## FeGeTe3 (Pca21)
r2SCAN+rVV10 results
cell volume per atom: 24.7 Å³ per atom

## Ba2NiO4 (I4/mmm, tetragonal)
r²SCAN results
cell volume per atom: 14.6 Å³ per atom

## O4SSi (P3m1, trigonal)
r2SCAN+rVV10 results
cell volume per atom: 13.7 Å³ per atom

## Fe4Sb4Ti3V (I-42m, tetragonal)
r²SCAN results
cell volume per atom: 17.7 Å³ per atom

## As4SiV4 (Pmc2_1, orthorhombic)
r2SCAN+rVV10 results
cell volume per atom: 15.4 Å³ per atom

## PbSi6 (R-3, rhombohedral)
r²SCAN results
cell volume per atom: 22.2 Å³ per atom

## Ca2CuZnGeAs (P-6m2)
r²SCAN results
cell volume per atom: 20.7 Å³ per atom

## O7Sn2W (Pmma, orthorhombic)
r2SCAN+rVV10 results
cell volume per atom: 13.5 Å³ per atom